Simulation summary

Q: What does BEEF-vdW + harmonic transition-state theory on rescaled rev-vdW-DF2 geometries and vibrations give for migration of the O atom deeper into W at its (110) surface (1.8 O atoms/nm², from its most stable site on the surface to that 2.15 to 4.3 Å deep)?
A: The log₁₀(k/s⁻¹) at 200 °C is -46.6, the log₁₀(k/s⁻¹) at 300 °C is -36.3 and the log₁₀(k/s⁻¹) at 400 °C is -29.0.